DFT results

crystal  space group  theory  shear modulus [GPa]  Young's modulus [GPa]
LiSnBr3  R3c, no. 161  r2SCAN+rVV10  6  15
Y2MgSe4  C2/m, no. 12  r2SCAN+rVV10  28  71
Ti2SiAs  Cmcm  r²SCAN  81  201
MgW2MoN6  R3m  PBEsol  220  536
WMoTe4  P-6m2, no. 187  r²SCAN  21.9  52
MgVMo3N6  P-31m, no. 162  r²SCAN  157  389
Rh2VGe  I4/mmm, no. 139  r²SCAN  88.6  235
FeS (iron monosulfide)  P2/c, no. 13  r²SCAN  9  25
VOF2 (vanadium(IV) oxyfluoride)  Pmma, no. 51  r2SCAN+U+rVV10  75  191
Cs2PtAs2  Cmcm, no. 63  r²SCAN  9  23
Li3Pm2TlSn  R3m, no. 160  r²SCAN  31.6  77
Ca2SCl2  R-3m  r2SCAN+rVV10  15  37